Within DFT (PBEsol), InPtTi (P-62m) is found to have a formation energy of -0.61 eV/atom. Within hybrid DFT (HSE06), Ca2TeF2 (P-3m1) (-1.5% equibiaxial strain in (11-20)) (remark: doubtful) is found to have a hole mass (harmonic mean over directions) of 0.577 m_e. Within DFT (r2SCAN), Cu2Au8Mn (C2/m) (+1.5% equibiaxial strain in (100)) is found to have a magnetic moment of 0.39 μB/atom. GaCrSe3 (P21/m) (treated as non-magnetic) was studied in DFT (LDA) (remark: doubtful: it includes the strain energy of another functional's geometry), where its energy relative to the ferromagnetic start equals 261.7 meV per Cr atom.